Formula  Symmetry  Case  Method  Remark  Ionization potential [eV]
LiTiSi2O6(110) surface  #15  12.6 Å thin film  HSE06 hybrid DFT  -  5.14
KAg2SbSe4(100) surface  #121  7.0 Å thin film  DFT (PBEsol)  -  4.82
BZrN2Cl(100) surface  #119  5.9 Å thin film  DFT-LDA  -  6.43
In4GaP4As(100) surface  #44  4.1 Å thin film  TM  -  5.20
Nb2Te3(010) surface  #11  5.4 Å thin film  DFT (PBEsol)  -  4.82
MgZn2Te3(010) surface  #9  13.2 Å thin film  HSE06 hybrid DFT  -  5.86
Cd5SSe4(100) surface  #119  8.5 Å thin film  optB86b-vdW  -  5.83
BaCoTaO5(010) surface  #15  9.5 Å thin film  vdW-DF-C09  -  4.57
Fr2TlAlF6(110) surface  #225  6.4 Å thin film  DFT (PBEsol)  -  6.76
Mg2SnSiAs4(100) surface  #82  15.0 Å thin film  HSE06 hybrid DFT  -  5.13
Sc2Te3 (scandium(III) telluride)  #148  (11-20) surface, 3.5 Å thin film  DFT (PBEsol)  -  4.96
In3Al2P5(010) surface  #8  6.1 Å thin film  r2SCAN+D4  -  5.65
MgCd2Hg2Te5(010) surface  #44  4.6 Å thin film  HSE06 hybrid DFT  -  5.74
HgSbTeI(010) surface  #8  4.2 Å thin film  rVV10  -  5.20
Ga2Al3N5(001) surface  #139  10.3 Å thin film  HSE06 hybrid DFT  -  5.56
Lu2O2Se (lutetium oxyselenide)  #164  (11-20) surface, 7.4 Å thin film  DFT-LDA  -  4.73
Fr2RbSb(0001) surface  #194  12.0 Å thin film  r2SCAN meta-GGA  -  1.83
BiIn3Se6  P21/m  (010) surface, 8.3 Å film  HSE12  -  6.62
GaAlNP(110) surface  #26  6.1 Å thin film  r2SCAN meta-GGA  -  5.88
SrHgPb(11-20) surface  #186  7.5 Å thin film  r2SCAN meta-GGA  -  3.79
VTaO4  P21/c  (010) surface, 4.7 Å film  GAM  -  5.22
Rb2NaIrCl6(11-20) surface  #164  7.0 Å thin film  DFT (PBEsol)  -  5.26
SiSn(001) surface  #95  film thickness: 11.9 Å, termination: H  MS1  -  5.01
Pb5S2I6  #12  ultrathin sheet, 3 monolayers  HSE06 hybrid DFT  -  6.32
CdGePAs  Cc  (010) surface, 4.1 Å film  HSEsol  -  5.89
MgCdS2  -  (010) film, about 13 Å thick, with Zn for the outermost Mg  HSE06 hybrid DFT  -  5.82
ZrSn3Se8  #10  ultrathin sheet, thickness 1 layer  r2SCAN+D3(BJ)-ATM  -  6.38
SnSeTe  Pnma  (010) surface, 8.1 Å film  PBEsol+D3  -  4.81
LiH2N  #15  ultrathin sheet, 3 monolayers  r2SCAN+D3(BJ)  -  4.54
Hf2ZrSn2S10  Cm  sheet, 1 layer  DFT-LDA  -  6.73
Bi5SbSe3Te6  -  neutral Se-on-Te antisite (site 4 of 6) in a sheet, 30-atom cell  mTASK  doubtful  5.58
Cd2Zn3SSe4(100) surface  #5  9.1 Å thin film  HISS  -  6.35